Simulation summary

Task: estimate the PBEsol result for a sheet of WMoSe4.
Answer: ionization energy 5.26 eV

Q: What does MACE-MPA-0 (machine-learned potential) give for cubic LiPdSn2 (Fm-3m, #225) (at the lattice parameters of LiPdGa2)?
A: The wavenumber of the lowest-lying optical phonon at the Brillouin zone centre (negative if imaginary) is 180.4 1/cm.

Task: estimate the r2SCAN result for beta-NaFeO2-type lithium indium diselenide.
Answer: average volume per atom 26.4 Å^3/atom

Q: What does r2SCAN give for monoclinic TaW3Ag (Cm, #8)?
A: The unit cell dimension a is 13.36 angstrom, the lattice parameter b is 4.585 angstrom, the c-axis length is 2.717 angstrom, the calculated density is 16.90 g/cm3, the average nearest-neighbor distance ⟨d_NN⟩ is 2.717 angstrom and the angle β between the conventional lattice vectors a and c is 97.27 deg.

Q: What does PBE give for SnSi11 (Cm) (at 4 GPa)?
A: The average volume per atom is 22.2 Å^3/atom.

Task: estimate the revPBE result for cubic LuYOsMg (F-43m, #216) (uniaxial strain ε = +0.8% along [110]).
Answer: DOS within ~0.2 eV of E_F 0.600 states/eV per atom and mean magnitude of the group velocity on the Fermi surface 4.539 10⁵ m/s

Task: estimate the MACE-MPA-0 (machine-learned potential) result for CuPtNiGa (F-43m) (remark: without LO-TO splitting).
Answer: highest phonon wavenumber at q = 0 (without LO–TO splitting) 189 1/cm

Task: estimate the r2SCAN result for cubic sodium molybdate (Fd-3m, #227).
Answer: static dielectric constant 5.9
As measured, it has a static permittivity of 4.1 (ceramic, microwave, 13.394 GHz).

Task: estimate the PET-OMat-S (machine-learned potential) result for hexagonal HfTaFe4 (P63mc, #186) ((0001) in-plane biaxial strain of -0.75%).
Answer: strain energy 0.893 meV/atom and avg. in-plane stress (+ = tension) -1.423 GPa

Task: estimate the PBEsol result for Tl2Ga2SeTe3 (Fmm2).
Answer: unit cell dimension a 6.660 angstrom, lattice parameter b 11.61 angstrom, c-axis length 11.76 angstrom, calculated density 7.380 g/cm3, average nearest-neighbor distance ⟨d_NN⟩ 2.749 angstrom and shortest bond length from Tl to its first coordination sphere 3.330 angstrom

Task: estimate the EAM (force field) result for AgNiAl3 (R3m).
Answer: average volume per atom 15.7 Å^3/atom

Q: What does PBEsol give for rhombohedral Ti4MoN5 (R-3m, #166)?
A: The unit cell dimension a is 2.969 angstrom, the c-axis length is 36.95 angstrom, the calculated density is 6.313 g/cm3, the average nearest-neighbor distance ⟨d_NN⟩ is 2.102 angstrom, the shortest bond length from N to its first coordination sphere is 2.087 angstrom and the distance from nitrogen to the furthest atom in its first coordination sphere is 2.163 angstrom.

Task: estimate the RPBE+D3 result for trigonal ordered CdSe0.5Te0.5 (P3m1, #156).
Answer: calculated bandgap 0.49 eV

Task: estimate the PBE result for GeNbAsO6 (P312).
Answer: ΔE_f -1.65 eV per atom

Q: What does r2SCAN give for orthorhombic ordered Sn0.125Ge0.125Si0.75 (Amm2, #38) (uniaxial strain ε = +0.8% along [010])?
A: The unit cell dimension a is 3.958 angstrom, the lattice parameter b is 7.995 angstrom, the c-axis length is 11.20 angstrom, the calculated density is 3.373 g/cm3, the average nearest-neighbor distance ⟨d_NN⟩ is 2.399 angstrom and the shortest bond length from Sn to its first coordination sphere is 2.518 angstrom.

Task: estimate the r2SCAN result for a nanosheet of ordered ZrS0.25Se1.75 (+3% in-plane biaxial strain).
Answer: electron affinity 5.04 eV